{"formula": "rhombohedral Cd2SSe", "sg": "R3m, no. 160", "xc": "GGA-PBE", "lattice constant a [Å]": 4.288, "lattice constant c [Å]": 21.04}
{"formula": "orthorhombic elemental silicon", "sg": "Cmcm, no. 63", "case": "neutral vacancy (site 2 of 2), 32-atom supercell at +1% (11-20) epitaxial strain", "xc": "PW91", "calculated widest gap near the Fermi level [eV]": 0.647, "calculated gap between filled and empty levels [eV]": 0.647, "expt.": "undoped Si (diamond, Fd-3m): band gap = 1.17 eV"}
{"formula": "trigonal GeSSe", "sg": "P3m1, no. 156", "case": "2D form, 1 monolayer", "xc": "PET-OMat-S+D3(BJ) (machine-learned potential)", "cleavage energy [J/m²]": 0.33}
{"formula": "orthorhombic WZr2MoSe8", "sg": "Pmm2, no. 25", "xc": "GFN1-xTB (tight binding)", "remark": "doubtful: it relaxed to a cell whose proportions differ from the given one's by over 8%", "volume [Å³ per atom]": 21.6}